Calculated properties

1. amorphous Ta$_2$O$_5$ sandwiched between TiN(001) electrodes with 5.2 additional O atoms/nm², N atom (bonded to 4 Ti at 1.95 to 2.04 Å; 2.8 Å from the defect's centre; in the electrode's outer plane) at interstitial O (1.8 Å into the amorphous Ta2O5 from the electrode's outer plane) in a stack: PBEsol ΔSCF on r2SCAN geometries (remark: atoms' shifts narrowly missed their lab check; one small model of the interface; includes a wider rearrangement of the stack; atoms move off their sites) N 1s BE (vs. E$_F$, calibrated to one measured line) 396.14 eV, N 1s XPS chemical shift from the mean line of the electrode interior in the defect-free stack -1.34 eV, initial-state term of the N 1s XPS chemical shift, measured from the mean peak position within the electrode of the model without the defect -1.22 eV, contribution of final-state effects to the nitrogen 1s XPS shift from the mean peak position inside the electrode of the defect-free system -0.12 eV
2. Ga$_7$AlAs$_8$ (F$\bar{4}$3m, #216), substitutional Au impurity at the Ga site (AuGa), an ordered alloy, on the 4a site with 4 As neighbours at a mean 2.46 Å: r²SCAN Au–As nearest-neighbour bond length for charge -1 2.49 Å, distance of the Au atom from the lattice site, charge -1 0.06 Å, Au–As nearest-neighbour bond length for charge -2 2.47 Å, distance of the Au atom from the lattice site, charge -2 0.04 Å
3. the reaction Ru(CH3)Cp(CO)2* → Ru(CH3)Cp(CO)* + CO* on Ru(0001) precovered with 7.5 CO per nm², 1.59 nm² cell: RPBE//rev-vdW-DF2 (remark: the reactant is unbound in this method, so this means little) reaction barrier measured from the adsorbed reactant 0.27 eV
4. otherwise clean InN(10$\bar{1}$0) surface, reaction C2H5* → H* + C2H4(g) (β-hydride elimination; the group's β H atom goes to a surface N atom that is three or more bonds from its site) at two bonded surface atoms (In-C2H5 and N-H), 1.61 nm² cell: r2SCAN+rVV10 ZPE correction to the barrier -0.19 eV, zero-point energy correction to the reaction energy to the separated products -0.08 eV
5. gaseous RhO(OH)2, name: dihydroxooxorhodium: G0W0@ωB97X-D3(BJ)//ωB97X-D3(BJ) (remark: not checked against measurements) binding energy of occupied level 13 counted down from the HOMO, degenerate levels counted once 17.5 eV, binding energy of occupied level 14 counted down from the HOMO, degenerate levels counted once 29.0 eV, binding energy of occupied level 15 counted down from the HOMO, degenerate levels counted once 30.1 eV, binding energy of occupied level 16 counted down from the HOMO, degenerate levels counted once 31.0 eV
6. SiHF$_2$(SiH$_3$) + HOCl → HCl + SiF$_2$(OH)(SiH$_3$) (in water), undissociated molecules at 1 mol/L in pure water, no explicit solvent: DLPNO-CCSD(T)/CBS//B3LYP-D4 plus ωB97M-V/SMD solvation (remark: checked against only a few measurements) ΔG$_{rxn}$ at 25 °C -376.1 kJ mol⁻¹
7. a-In-Zn-O (cation ratio In:Zn = 2:1), Zn atom (with a share of the trapped electrons; neighbours O at 1.89, 1.90 and 2.01 Å; nearest metal In at 2.73 Å; 2.32 Å from the defect) at interstitial H (charge -1; as a hydroxyl; nearest metals Zn at 2.3 Å, Zn at 2.4 Å, Zn at 2.7 Å, In at 2.7 Å and In at 3.0 Å): LAK ΔSCF on r2SCAN geometries (remark: not checked against measurements; a learned potential made the glass; it may ionize in a larger cell; metals trap two of the electrons, and in HSE06 such forms are almost never as stable as charge +1; without the cell's charged background, about 0.2 eV higher per unit of positive charge) Zn 2p binding energy relative to the average for zinc in the defect-free film -0.59 eV
8. Ni adatom on freestanding monolayer 2H-MoS$_2$ under 4% biaxial tensile strain: HSE06 (remark: such values missed their lab check) trap level E$_t$ − E$_v$ (+1/0) 0.66 eV, donor ionization energy (+1/0) 0.63 eV, ε(+1/0) − E$_{vac}$ -5.49 eV
9. a-InGaZnO (In:Ga:Zn = 5:1:6), Zn atom (neighbours O at 1.91, 1.93, 2.09 and 2.12 Å; nearest metal Zn at 2.80 Å), defect-free, quenched sample 7: LAK ΔSCF on r2SCAN geometries (remark: not checked against measurements; a learned potential made the glass) Zn 2p binding energy relative to the average for zinc in the defect-free film 0.59 eV
10. 4H-silicon carbide, substitutional S impurity at the Si site (SSi), 4H polytype, charge -2, C1 symmetry, atom: the defect's S, with 2 C as neighbours: PBEsol at r2SCAN's lattice highest single-atom vibrational wavenumber with all other atoms frozen 342 cm-1
11. gas-phase abstraction ScCp2Cl + SiH3 → ScCp2 + SiH3Cl: ωB97M-V//ωB97X-D3(BJ) Eckart κ(T) for the highest transition state at T = 100 °C 1, Eckart κ(T) for the highest transition state at T = 200 °C 1, Eckart κ(T) for the highest transition state at T = 300 °C 1, Eckart κ(T) for the highest transition state at T = 400 °C 1
12. gallium(III) phosphide, Ga antisite on the P site (GaP), charge +1, spin 3/2, about Td symmetry, nucleus: P with 4 Ga at 2.36 Å, 6.68 Å from the atom with the most spin, mean of 12 alike: r2SCAN on HSE06 geometries (remark: the ground state is unsure) spin density integrated over the atom's Voronoi cell 0.001 electrons
13. unmodified ZrO$_2$(001) in the monoclinic phase, ordered monolayer of the thiol C8H18S (R-SH → RS* + H*, R = octyl, H* on a surface anion), 2.48 molecules per nm², 2 per cell: r2SCAN+rVV10 on rev-vdW-DF2 geometries (remark: this kind of calculation missed its lab check; such changes were mostly too negative; the surface may rebuild to a lower form; includes a rearrangement of the surface) coating-induced vacuum level shift without band bending -0.64 eV
14. surface step Si$_2$H$_6$* + F* → SiH$_3$SiH$_2$* + HF* on an Ir(211) slab carrying 12.8 preadsorbed F atoms per nm², 1.09 nm² cell: harmonic transition-state theory on RPBE//rev-vdW-DF2 (remark: the layer rearranges into a higher form than its reference, and a lower one may exist; an adsorbed state may be short-lived; an adsorbate has partly split; an earlier saddle may be higher) lg(k$_{rev}$/s⁻¹) at 300 °C, site-normalised, unit coverages 6.7
15. near-interface O interstitial in the o-Hf$_{0.5}$Zr$_{0.5}$O$_2$(100)/a-SiO$_2$ stack, 0.4 Å into the orthorhombic Hf0.5Zr0.5O2 from interface 1, bonded to 1 Hf + 2 O at charge +2, bonded to 1 Hf + 1 Si + 1 Zr at charge -2: TASK (remark: one site in one model; the defect moves or rebonds away from this site; the same calculation in HSE06 missed its lab check) effective U for charge state -1 -1.08 eV
16. a-InGaZnO (In:Ga:Zn = 5:1:3), O atom (bonded to 4 In; to 4 In and 1 Zn without the defect; 3.00 Å from the defect) at an O vacancy holding one H (charge -1; as H on metal; the missing O was bonded to 2 In and 2 Zn; nearest metals In at 1.6 Å, In at 2.0 Å, Zn at 2.1 Å, Zn at 3.2 Å and Zn at 3.5 Å): r²SCAN (remark: such values missed their lab check; a learned potential made the glass; metals trap two of the electrons, and in HSE06 such forms are almost never as stable as charge +1) C_Q(¹⁷O) -2.43 MHz, electric-field-gradient (EFG) asymmetry η 0.74
17. α-aluminium oxide (R$\bar{3}$c, #167), Y–Mg complex (YAl–MgAl), charge +1, spin 1, about C1 symmetry, nucleus: Y with 8 O at 2.07 to 3.04 Å, part of the defect, 3.11 Å from the atom with the most spin: r2SCAN on HSE06 geometries spin density integrated over the atom's Voronoi cell 0.014 electrons
18. H transfer from adsorbed CH$_3$OH to the Mo/Si-terminated tetragonal MoSi$_2$(110) surface to give CH$_2$OH* and H*: rev-vdW-DF2 (remark: not checked against measurements) reaction energy with each species adsorbed separately 0.48 eV
19. normal near-interfacial Ge-Ge bond in a nitrided-GeO$_2$-on-Ge structure ((001) orientation), 1.1 Å into the Ge from interface 2, at a site bonded to 3 Ge + 1 N: HSE06 (remark: one site in one model; one charge is only metastable; this method missed its lab check; includes rebonding) mass-weighted structural difference between the equilibrium geometries in charge states +2 and 0 13.8 amu^½ Å
20. a-Ga-Zn-O (cation ratio Ga:Zn = 1:5), Zn atom (bonded to 5 O; 3.96 Å from the defect) at interstitial H (charge -1; as H on metal; nearest metals Zn at 1.7 Å, Zn at 2.0 Å, Zn at 2.4 Å, Zn at 2.5 Å and Zn at 2.9 Å): HSE06 on r2SCAN geometries (remark: such values missed their lab check; a learned potential made the glass; usually not the lowest form at this charge) ⁶⁷Zn NQCC (C_Q) -11.7 MHz
21. interfacial Ge dangling bond (Si₂Ge back-bonds) at SiO$_2$ on unstrained Si$_{0.5}$Ge$_{0.5}$(001), 0.5 Å into the Si0.5Ge0.5 from interface 2, total charge 0, reaction: Ge• + NH3 → Ge-NH2 + H: RPBE (remark: one path at one site in one model; the bonds that change differ from those named; the released atom ends up bonded, not free; not checked against measurements) apparent reaction barrier measured from the isolated neutral dangling bond and gaseous NH$_3$ 1.53 eV, final-state energy relative to the isolated neutral dangling bond and gas-phase NH$_3$ 1.25 eV
22. diamond (carbon), O–Mg complex (OC–MgC), charge -1, spin 1/2, about Cs symmetry, nucleus: Mg with 1 O at 1.75 Å and 10 C at 1.84 to 2.56 Å, part of the defect, 2.55 Å from the atom with the most spin: HSE06 magnesium-25 quadrupole coupling constant eQV_zz/h 15.8 MHz, EFG asymmetry (V$_{xx}$ − V$_{yy}$)/V$_{zz}$ 0.17, spin density integrated over the atom's Voronoi cell 0.008 electrons, s-orbital spin population in the atom's PAW sphere -0.001 electrons, integrated d spin density inside the atomic PAW sphere 0.002 electrons
23. gas-phase formation of SiBr(CH$_3$)$_3$ and HCl from SiCl(CH$_3$)$_3$ and HBr by protonolysis: PW6B95-D3(BJ)//ωB97X-D3(BJ) enthalpy of reaction at 298 K 3.6 kJ mol⁻¹
24. short-circuited Ir/o-Hf$_{0.5}$Zr$_{0.5}$O$_2$/Ir heterostructure (polar Pca2_1 phase, all layers (111)-oriented), 6 cation planes thick, ordered alloy, fcc Ir strained to fit the film, abrupt single-domain model, polarization counted from cubic fluorite, with 1/2 O removed and 1/2 F added for each outermost cation at its top interface, polarized away from the top interface, at the interface that the polarization points toward: r2SCAN+rVV10 (remark: not checked against measurements) height of the first electrode layer above the film's outermost cations 2.76 Å, out-of-plane buckling of the electrode's atomic layer adjacent to the film 0.15 Å, Bader charge per unit area of the electrode half nearer the interface -1.44 e/nm², average Bader charge of the film's outermost O atoms -1.24 e, signed distance from the film's outermost cation plane to its outermost oxygen atom (outward positive) 0.77 Å
25. GaEt3 adsorbed on bare AlN(10-10), coverage 1.08 per nm², intact: RPBE-D3//r2SCAN+rVV10 (remark: not checked against measurements; at best metastable, as a reacted form is lower in r2SCAN+rVV10) energy of adsorption, negative when adsorption is favorable -2.42 eV
26. Ru$_2$Al$_3$ (I4/mmm, #139), substitutional Ca impurity at the Ru site (CaRu), rich limits set by the pure elements or spontaneous vacancies, ignoring other compounds: PBEsol on r2SCAN geometries (remark: not checked against measurements) heat of solution of bulk calcium at the Ru-rich limit 3.31 eV, heat of solution of bulk calcium at the Al-rich limit 1.64 eV
27. aqueous conversion of [Sr(SO4)(OH)(H2O)5]⁻ (capped trigonal prismatic, singlet, ligand bound by 1 sulfuryl O) to [Sr(SO4)(OH)(H2O)4]⁻ (capped trigonal prismatic, singlet, ligand bound by 2 sulfuryl O), balanced by liquid water; ligand, in any protonation state: sulfate: PBE0-D3(BJ)/SMD//B3LYP-D4 with no outer waters (remark: not checked against measurements) ΔG°(25 °C) -2.3 kJ mol⁻¹
28. zinc-blende GeSi (F-43m), interstitial N, ordered model, charge +1: PBEsol (remark: rough, as its electronic state depends on the k-points; rough, as an atom is too loosely held to be harmonic; the force constants are rough) on-site IFC of N (softest axis) 2.1 eV/Å², N self-force constant in the principal direction of intermediate stiffness 19.7 eV/Å², on-site force constant of N along the stiffest direction 31.8 eV/Å²
29. clean β-Si$_3$N$_4$(10$\bar{1}$0) slab, C atom (bonded to 3 H, and to Si of the surface) of intact adsorbed GaMe3, coverage 0.76 per nm²: HSE06 ΔSCF on r2SCAN+rVV10 geometries (remark: its lab check passed, but had no case like this; partly dissociated, with a bond stretched by over 18%; at best metastable, as a reacted form is lower; less sure, as electrons probably drifted into a level that the hole pulls down) C 1s BE (vs. E$_{vac}$ of the adsorbate-free surface, one-point calibration to experiment) 291.71 eV
30. substitutional P on a Si site at the tetragonal MoSi$_2$(110)/bilayer-graphene coincidence interface, one solute atom per 0.71 nm², matched at 4:13 surface cells, rotated by 13.9°, graphene strained by 2.1% and 1.8%: r2SCAN+rVV10 (remark: not checked against measurements; an idealized interface, with no sites tried inside the graphene) E$_{FS}$^seg, bulk MoSi$_2$ substitutional site to MoSi$_2$ fracture surface (negative if bound) -0.36 eV
31. the reaction Rh(acac)(cod)* → Rh(cod)* + acac* on Rh(100), acac: acetylacetonate, cod: 1,5-cyclooctadiene: harmonic transition-state theory on r2SCAN+rVV10//rev-vdW-DF2 (remark: the same calculation in rev-vdW-DF2 missed its lab check on barriers) base-10 logarithm of the forward reaction rate constant in s⁻¹ at 200 °C 5.9, base-10 logarithm of the forward reaction rate constant in s⁻¹ at 300 °C 7.3, base-10 logarithm of the forward reaction rate constant in s⁻¹ at 400 °C 8.2, lg(k$_{rev}$/s⁻¹) at 300 °C, site-normalised, unit coverages 5.0, log10 of the fraction of gas-phase collisions with the surface that lead to reaction at 300 °C 0.0
32. tetragonal strontium titanium oxide (I4/mcm, #140), H–Na complex (H$_\text{i}$–Na$_\text{Sr}$), charge 0, atom: Na with 1 H at 2.21 Å, 10 O at 2.41 to 3.05 Å and 2 Ti at 3.05 to 3.07 Å, part of the defect: PBEsol ΔSCF on r2SCAN geometries (remark: such values missed their lab check, which had only other elements) Na 1s core-level binding energy shift relative to substitutional Na on the Sr site in charge state -1 -0.14 eV